PBEsol gives Ti3W2Ru (space group P4/mmm) a ρλ figure of merit for basal-plane transport of 4.912 10⁻¹⁶ Ω m², a product of resistivity and electron mean free path along the c direction of 10.71 10⁻¹⁶ Ω m², a Hill-averaged Poisson ratio of 0.346, a polycrystalline longitudinal sound velocity of 5.263 km s⁻¹, a speed of sound (shear waves, polycrystal) of 2.557 km s⁻¹ and a Debye temperature from elastic constants of 346.6 K.